## cubic Si (Fd$\bar{3}$m), V dopant on the Si lattice site at the Shockley partial with 90° between its line and Burgers vector, Burgers vector 1/6⟨112⟩, line along ⟨110⟩, glide plane (111), core structure: glide set, with the double-period reconstruction, one defect per 15.4 Å of line
r2SCAN results
nearest-neighbour distance of V in the bulk, charge state -1: 2.43 angstrom
q_Löwdin(V), bulk, defect charge -1: 0.72 e
Hirshfeld moment on the V atom in the bulk crystal (q = -1): 1.90 μ_B